G0W0@r2SCAN run on half-Heusler YPtBi finished: inelastic mean free path of electrons at 5 eV from one-shot GW = 2.1 nm
G0W0@r2SCAN run on polydymite (Ni3S4) finished: inelastic mean free path of electrons at 5 eV from one-shot GW = 2.1 nm, quasihole lifetime at 2 eV from one-shot GW = 4.9 fs, G0W0 hole inelastic mean free path at 2 eV = 0.5 nm
G0W0@r2SCAN run on Cu2PSe3 [Imm2] finished: inelastic mean free path of electrons at 5 eV from one-shot GW = 1.5 nm, quasihole lifetime at 2 eV from one-shot GW = 2.3 fs, G0W0 hole inelastic mean free path at 2 eV = 0.2 nm
G0W0@r2SCAN run on Ag2Br3 [R-3c] finished: inelastic mean free path of electrons at 5 eV from one-shot GW = 0.73 nm, quasihole lifetime at 2 eV from one-shot GW = 1.1 fs, G0W0 hole inelastic mean free path at 2 eV = 0.2 nm